{"formula": "Pb2SnTiO6", "sg": "Fm-3m, #225", "xc": "GGA-PBE", "volume per atom [Å³ per atom]": 13.5}
{"formula": "SnPbGe2", "sg": "P-4m2, #115", "case": "(110)-plane biaxial strain: -0.5%", "xc": "optB86b-vdW", "volume per atom [Å³ per atom]": 31.1}